- Mo3Si (Pm-3n), B trapped at a vacancy of Si, B next to 12 Mo: RPBE on rescaled r2SCAN geometries (remark: not checked against measurements) binding energy of interstitial boron to the vacancy excluding ZPE (positive for attraction) 4.82 eV, B–vacancy binding energy (relative to interstitial B, positive for attraction, with r2SCAN ZPE correction) 4.89 eV